First-principles data

- Fe2Co3Ag3 (space group P4mm): SevenNet-0 (machine-learned potential) formation energy 0.21 eV/atom
- Li2Ag3F6 (space group C2/m): PBE formation energy -1.69 eV/atom
- Mg2Zn2STe3 (space group Cm): PBEsol formation energy -0.69 eV/atom
- PtPd4NiSi3 (space group Pm): PBE (remark: doubtful: it includes the strain energy of another functional's geometry) formation energy -0.59 eV/atom
- NiPtAu2 (space group P-6m2): PBE formation energy 0.12 eV/atom
- LiGaO2 (space group I41/amd): TPSS formation energy -2.03 eV/atom
- LuScAl2O6 (space group I-42m): MACE-MPA-0 (machine-learned potential) formation energy -3.33 eV/atom
- HfZrV2Si4 (space group Pm): PBE formation energy -0.61 eV/atom
- CoCu2 (space group Fm-3m): optB88-vdW (remark: doubtful: it includes the strain energy of another functional's geometry) formation energy 0.76 eV/atom
- ZrSi2N4 (space group P21/m): PBEsol formation energy -1.19 eV/atom
- Ti5MoAl10 (space group P4mm): r2SCAN formation energy -0.45 eV/atom
- LiAgCl2 (space group R-3m): PBE+D3(BJ) (remark: doubtful: it includes the strain energy of another functional's geometry) formation energy -1.21 eV/atom
- ScSbSe3 (space group R3m): r2SCAN (remark: doubtful: it includes the strain energy of another functional's geometry) formation energy -1.08 eV/atom
- ZrTiCo2As2 (space group P-4m2): PET-OMat-S+D3(BJ) (machine-learned potential) formation energy -0.89 eV/atom
- PtNi3Al4 (space group P4/mmm): optB88-vdW formation energy -0.73 eV/atom
- Cd2SeTe (space group P3m1): PBEsol+D3 formation energy -0.42 eV/atom
- Na2NCl (space group P-6m2): PBE formation energy -0.84 eV/atom
- Sr2TiHfO6 (space group P4/mmm): PBEsol formation energy -3.34 eV/atom
- LiNbS3 (space group R3c): WC (remark: doubtful: it includes the strain energy of another functional's geometry) formation energy -0.97 eV/atom
- Ge3HfTi2O9 (space group P4mm): RPBE (remark: doubtful: it includes the strain energy of another functional's geometry) formation energy -2.11 eV/atom
- Ba2TiSnO6 (space group P4/mmm): PBE formation energy -2.63 eV/atom
- InGaP2 (space group R-3m): PBE formation energy 0.01 eV/atom
- CaPd2As2 (space group I4/mmm): PET-MAD-S 1.6 (machine-learned potential) formation energy -0.79 eV/atom
- PbSe2O5 (space group P21/c): PBEsol formation energy -0.95 eV/atom
- MoSi3C4 (space group P3m1): PBEsol formation energy 0.04 eV/atom
- YTiO3 (space group P63/mmc): MACE-MPA-0 (machine-learned potential) formation energy -3.33 eV/atom
- NiAg2In (space group P3m1): PBEsol formation energy 0.14 eV/atom
- AuAsF4 (space group Cmmm): r2SCAN+D3(BJ) formation energy -1.34 eV/atom
- Hg4SSe3 (space group P3m1): r2SCAN formation energy -0.24 eV/atom
- Na6LiCuS4 (space group C2/m): PBE formation energy -1.02 eV/atom
- GaAlS3 (space group Cm): PBEsol+D3 (remark: doubtful: it includes the strain energy of another functional's geometry) formation energy -0.97 eV/atom
- SnZrTe3 (space group R3m): PBEsol formation energy -0.39 eV/atom